Computed values

1. chalcopyrite AuInS2, same cell size and shape as AgInS2: OFR2 theoretical band gap 0.00 eV
2. TiZnCd2 (P4/mmm), same cell size and shape as TiZnIn2: HSE net moment 0.53 μB per atom
3. YCu2Si (Cmcm): r²SCAN volume 16.3 Å³ per atom
4. TiFe2In (P4/mmm): WC (remark: doubtful: it includes the strain energy of another functional's geometry) energy of formation 0.01 eV per atom
5. Sn2Ge5S7 (R-3m): GGA-PBEsol energy of formation -0.32 eV per atom
6. A15-type V3Ge, under +3.6% shear between [110] and [001]: HSE density of states within about 0.2 eV of the Fermi level 0.876 states/eV per atom, energy relative to the unstrained cell 1.109 meV/atom, shear stress 1.712 GPa
7. CuGaClBr3 (P1): r²SCAN elastic Debye temperature 141.6 K
8. RbKTiCl6 (I-4): PET-OMAD-S+D3(BJ) (machine-learned potential) energy of formation -1.96 eV per atom
9. MoRh (Pmma): PET-OMAD-S (machine-learned potential) volume 14.2 Å³ per atom
10. RaCrS2 (P4/nmm), +4.5% biaxial strain in the (001) plane: DFT-LDA energy relative to the unstrained cell 45.58 meV/atom, mean in-plane stress, positive in tension 6.283 GPa
11. CsNaO2 (C2/c): HSE theoretical band gap 3.36 eV
12. PtSCl2 (P-1), +2.4% (100) biaxial strain: r2SCAN+rVV10 longest distance from Cl to its first shell of neighbours 2.391 Å, strain normal to the (100) plane -2.666 %
13. Hf5TaAlC3 (P3m1): HSE density of states within about 0.2 eV of the Fermi level 0.345 states/eV per atom
14. MgTi2Pt9 (P4/mmm): SevenNet-l3i5 (machine-learned potential) shear modulus (Hill average) 69.78 GPa, Young's modulus (Hill average) 188.6 GPa, elastic constant C11 289.7 GPa, elastic constant C12 176.6 GPa, elastic constant C13 172.3 GPa, elastic constant C33 282.7 GPa
15. AlPS2Se2 (P1): AFQMC cohesive energy 3.641 eV/atom
16. Fe5Co2 (C2/m): GGA-PBEsol shortest distance from Fe to its first shell of neighbours 2.419 Å, longest distance from Fe to its first shell of neighbours 2.436 Å
17. NpSe (Fm-3m): GGA-PBEsol density of states within about 0.2 eV of the Fermi level 3.468 states/eV per atom, mean Fermi velocity 1.042 10⁵ m/s, spin polarisation near the Fermi level 82.76 %, shear modulus (Hill average) 43.03 GPa, Young's modulus (Hill average) 111.3 GPa, elastic constant C11 263.1 GPa
18. Pb3SSe2 (P-3m1): r²SCAN volume 28.5 Å³ per atom
19. Zn2SSe (Cm): r2SCAN+D3(BJ) (remark: doubtful: it includes the strain energy of another functional's geometry) energy of formation -0.93 eV per atom
20. Pb3Te2Br2 (C2/m), +0.75% (001) biaxial strain: PET-MAD-S 1.6 (machine-learned potential) energy relative to the unstrained cell 0.598 meV/atom, mean in-plane stress, positive in tension 0.322 GPa
21. 3R-AgInO2: GGA-PBEsol (remark: doubtful: the gap is so narrow that the bands may be inverted) hole mass (harmonic mean over directions) 1.087 m_e
22. Nb2MoRu4Ag (P4/mmm), -3% biaxial strain in the (001) plane: LDA (VWN) density of states within about 0.2 eV of the Fermi level 0.834 states/eV per atom
23. Pb4SnS4Te (I4mm): r²SCAN mean electron mass 0.22 electron masses
24. Ru3Ga2B2 (Cmmm), +2.4% [001] uniaxial strain: PET-OMAD-S (machine-learned potential) volume 11.3 Å³ per atom